TaWRu3Co3 (space group P4mm) was studied in PBEsol+SOC, where its mean density of states in a window of roughly ±0.2 eV centred on E$_F$ equals 0.896 states/eV per atom.
Within LAK, TiWRuAl2 (space group I4mm) (+1% uniaxial strain along [100]) is found to have a mean density of states in a window of roughly ±0.2 eV centred on E$_F$ of 0.638 states/eV per atom.
Within GGA-PBE, PtIr$_3$GeSi$_3$ (space group #6) is found to have a mean density of states in a window of roughly ±0.2 eV centred on E$_F$ of 0.254 states/eV per atom.
PtIr$_2$CoSi$_4$ (space group #6) was studied in GGA-PBE, where its mean density of states in a window of roughly ±0.2 eV centred on E$_F$ equals 0.265 states/eV per atom.
Within PBE+D3(BJ), W$_2$ZrS$_6$ (space group #156) (remark: doubtful) is found to have a mean density of states in a window of roughly ±0.2 eV centred on E$_F$ of 0.141 states/eV per atom.
CoFe (space group #65) was studied in GGA-PBEsol, where its mean density of states in a window of roughly ±0.2 eV centred on E$_F$ equals 0.886 states/eV per atom, its average v$_F$ equals 3.539 10⁵ m/s, its spin polarization near the Fermi level equals -65.20 %, its largest local spin magnetic moment μ$_{spin}$ equals 2.598 μB and its energy difference ΔE with respect to the Pmm2 phase equals -2.46 meV per atom. Measurements on Fe0.5Co0.5 (B2, Pm-3m) find an ordered moment of 3 μB (for Fe, ordered alloy, approximate value, polarised neutron diffraction).
Within r²SCAN, Fe$_5$Co$_2$Pt$_2$Ni (space group #123) (under uniaxial strain of +2% in the [110] direction, other dimensions fixed) is found to have a mean density of states in a window of roughly ±0.2 eV centred on E$_F$ of 0.614 states/eV per atom, a spin polarization near the Fermi level of -56.78 % and a largest local spin magnetic moment μ$_{spin}$ of 3.120 μB.
HfTiGe$_2$Si$_2$ (space group #22) was studied in r²SCAN, where its mean density of states in a window of roughly ±0.2 eV centred on E$_F$ equals 0.317 states/eV per atom.
rock-salt zirconium nitride (space group #225) was studied in revTPSS, where its mean density of states in a window of roughly ±0.2 eV centred on E$_F$ equals 0.333 states/eV per atom and its average v$_F$ equals 10.22 10⁵ m/s.
TaZn$_2$ (space group #65) (+1.6% [001] uniaxial strain) was studied in GGA-PBEsol, where its mean density of states in a window of roughly ±0.2 eV centred on E$_F$ equals 0.288 states/eV per atom, its elastic strain energy equals 1.387 meV per atom and its uniaxial tensile stress (negative in compression) equals 1.964 GPa.
SnSi$_2$ (space group #139) ((110) biaxial strain, ε = -0.75%) was studied in GGA-PBE, where its mean density of states in a window of roughly ±0.2 eV centred on E$_F$ equals 0.448 states/eV per atom and its average v$_F$ equals 12.92 10⁵ m/s.
Within rSCAN, Bi$_2$AlRuO$_6$ (space group #146) is found to have a mean density of states in a window of roughly ±0.2 eV centred on E$_F$ of 0.408 states/eV per atom, a spin polarization near the Fermi level of -99.93 % and a largest local spin magnetic moment μ$_{spin}$ of 0.748 μB.